First-principles data

formula, symmetry, system, functional, remark, result
"aqueous cleavage of the Si-H bond of Si-H at a corner of a ten-atom cage cut from silicon and capped with H, as on a (111) face (a cluster model of silicon) by HF", -, "3 extra explicit H2O, [etchant] = 1 M, direct route, no adduct", LC-ωPBE-D3(BJ)/SMD//B3LYP-D4, this method missed its lab check, "Gibbs free energy of association of the separated reactants into the reactant complex at 25 °C 26.2 kJ/mol; ΔG(separated reactants → TS) at 25 °C for Si–H rupture accompanied by Si–F formation and 3 H transfers 136.5 kJ/mol; relative Gibbs energy of the post-reaction complex (25 °C, separated reactants as zero) -16.1 kJ/mol"
hydroxylated β-Ga₂O₃(010) surface with 5.8 terminal and 5.8 bridging OH groups per nm², -, "band of the O-H stretch of weakly hydrogen-bonded OH bonded to Ga (2 modes per cell), 1.4 nm² supercell", PBEsol, such values missed their lab check in r2SCAN+rVV10, intensity-weighted mean harmonic frequency 3654 cm^-1
Mo(CO)6 adsorbed on Si-terminated tetragonal MoSi2(112), -, -, optB88-vdW//rev-vdW-DF2, "the same calculation in rev-vdW-DF2 missed its lab check on binding energies; some starts fell apart, so it may be short-lived", free energy of adsorption with harmonic vibrational contributions at 200 °C and 10 Pa 0.77 eV; free energy of adsorption with harmonic vibrational contributions at 300 °C and 10 Pa 1.06 eV; free energy of adsorption with harmonic vibrational contributions at 400 °C and 10 Pa 1.35 eV
quartz (silica), P3₂21, "Zr–H complex (Zr_Si–Hᵢ), charge 0, spin 1/2, about C1 symmetry, nucleus: Zr with 4 O at 1.93 to 2.19 Å, part of the defect and with the most spin", DD-PBE0 on HSE06 geometries, this charge is never the stable one, spin-up minus spin-down electron count in the atom's Voronoi cell 0.611 electrons